DFT results

RPBE predicts that substitutional Sn on Cu sites at the (101)[010] symmetric tilt grain boundary of θ-phase CuAl2 (Γ = 1/0.92 atoms/nm²) (remark: not checked against measurements; a lower structure of the clean boundary exists) has a segregation energy from a substitutional site in bulk CuAl2 (negative if bound) (most stable site) of -0.35 eV.